Within GGA-PBEsol, orthorhombic Pt4Zn3Ga (Fmmm) is found to have a mean density of states in a window of roughly ±0.4 eV centred on E_F of 0.212 states/eV per atom. Within rSCAN, LaIrAl (P-62m) is found to have a mean density of states in a window of roughly ±0.4 eV centred on E_F of 0.664 states/eV per atom.